First-principles data

We ran TASK on r2SCAN geometries on bulk Ge (Fd-3m) containing O_Ge defects at a site fraction of 0.781% (3.4×10²⁰ cm⁻³) (periodic array of neutral dopants, at the undoped r2SCAN lattice, site symmetry mm2, no spin-orbit coupling, conduction band edge taken at L) (remark: not checked against measurements; another form is close in energy, and other methods may prefer it; its carriers are neither clearly free nor bound) and found that its Γ-valley energy relative to the conduction band minimum in the undoped host is -0.077 eV, its change from undoped to doped in the band-edge-referenced energy of the conduction valley at k = 0 is -0.003 eV, its energy of the Δ valley (0.81 of the way from Γ to X) above the conduction band minimum in the undoped host is 0.439 eV and its dopant-induced change in the offset from the band edge of the conduction valley at 0.81 of the Γ–X line is 0.016 eV.
We ran TASK on r2SCAN geometries on GaAlAs2 (P-4m2) with Si on 1.56% of the As sites (3.4×10²⁰ cm⁻³) (ordered alloy, periodic array of neutral dopants, at the undoped r2SCAN lattice, no spin-orbit coupling) (remark: not checked against measurements) and found that its Γ-valley energy relative to the conduction band minimum in the undoped host is 0.161 eV, its change from undoped to doped in the band-edge-referenced energy of the conduction valley at k = 0 is 0.004 eV, its energy of the conduction valley at 0.94 of the way from Γ to M relative to the band edge in the undoped host is 0.354 eV and its Δ(E_valley − E_CBM) on doping for the conduction valley at fraction 0.94 from Γ toward M is -0.013 eV.
We ran LAK on r2SCAN geometries on GaAlAs2 (space group P-4m2) in which Be replaces 6.25% of the Ga atoms (6.8×10²⁰ cm⁻³) (ordered alloy, periodically repeated neutral dopants, lattice constants fixed at the undoped r2SCAN values, no SOC) (remark: not checked against measurements) and found that its Γ-valley energy relative to the conduction band minimum in the undoped host is 0.143 eV, its change from undoped to doped in the band-edge-referenced energy of the conduction valley at k = 0 is 0.003 eV, its energy of the conduction valley at 0.94 of the way from Γ to M relative to the band edge in the undoped host is 0.248 eV and its Δ(E_valley − E_CBM) on doping for the conduction valley at fraction 0.94 from Γ toward M is -0.003 eV.
We ran HSE06 on r2SCAN geometries on GaAlAs2 (P-4m2) with Be on 12.5% of the Ga sites (1.4×10²¹ cm⁻³) (ordered alloy, periodic array of neutral dopants, at the undoped r2SCAN lattice, no spin-orbit coupling) (remark: not checked against measurements) and found that its Γ-valley energy relative to the conduction band minimum in the undoped host is 0.049 eV, its change from undoped to doped in the band-edge-referenced energy of the conduction valley at k = 0 is -0.016 eV, its energy of the conduction valley at 0.94 of the way from Γ to M relative to the band edge in the undoped host is 0.254 eV and its Δ(E_valley − E_CBM) on doping for the conduction valley at fraction 0.94 from Γ toward M is -0.053 eV.